Computed values

Experimentally, LaAlO3 (rhombohedral perovskite, R-3c) has a density of 6.51 g/cm³. r2SCAN meta-GGA predicts that LaAlO3 (Imma) has a ρ of 6.51 g/cc, an energy relative to the most stable decomposition products of -69 meV atom⁻¹ and a cohesive energy of 6.83 eV atom⁻¹. r2SCAN meta-GGA predicts that ordered PdIn0.5Al0.5 (P4/mmm) has a bulk modulus B0 of 146 GPa.